{"compound": "InAl4P4As", "space_group": "I-4, No. 82", "method": "r2SCAN meta-GGA", "volume per atom [Å^3/atom]": 21.9}
{"compound": "TaWIrCo5", "space_group": "Amm2, No. 38", "method": "GGA-PBEsol", "lowest optical phonon frequency at Γ (imaginary shown as negative) [1/cm]": 101.9}
{"compound": "PtNi2CuRu4", "space_group": "P4mm, No. 99", "method": "r2SCAN meta-GGA", "bulk elastic modulus [GPa]": 271}
{"compound": "BiTeF", "space_group": "P63mc, No. 186", "method": "r²SCAN+D3(BJ)", "volume per atom [Å^3/atom]": 26.9}
{"compound": "Ba7Y3O2", "space_group": "Cmmm", "method": "SevenNet-l3i5 (machine-learned potential)", "remark": "without LO-TO splitting", "ω_max(Γ) [1/cm]": 156}
{"compound": "PdAg4Zn4", "space_group": "I4/mmm, No. 139", "method": "r2SCAN meta-GGA", "volume per atom [Å^3/atom]": 15.5}
{"compound": "LuInC3N6", "space_group": "R3, No. 146", "method": "GGA-PBEsol", "volume per atom [Å^3/atom]": 14.6}
{"compound": "Zn2NF", "space_group": "I41/amd", "method": "SevenNet-l3i5 (machine-learned potential)", "formation energy per atom [eV atom⁻¹]": -0.76}
{"compound": "2H-tungsten(IV) selenide", "method": "rev-vdW-DF2", "m_e* [m_0]": 0.48}
{"compound": "In2Al6AsPSb6", "space_group": "Cm, No. 8", "system": "-4.5% equibiaxial strain in (001)", "method": "HSE06 hybrid DFT", "largest Al–ligand distance in the first coordination shell [Å]": 2.660, "(001) out-of-plane strain [%]": 2.540}
{"compound": "Nb2WAl12", "space_group": "Cm, No. 8", "method": "r2SCAN meta-GGA", "volume per atom [Å^3/atom]": 16.5}
{"compound": "TaGeNi12Ga2", "space_group": "I4/mmm, No. 139", "system": "-1.5% equibiaxial strain in (001)", "method": "PET-MAD-S 1.6 (machine-learned potential)", "volume per atom [Å^3/atom]": 11.1}